monoclinic strontium magnesium bismuth phosphide Sr4Mg2BiP3 in Cm; LDA (remark: doubtful: it includes the strain energy of another functional's geometry); energy relative to the composition-weighted average of Sr2MgBi2 and Sr2MgP2 in their Cmc21 forms: 17.81 meV/atom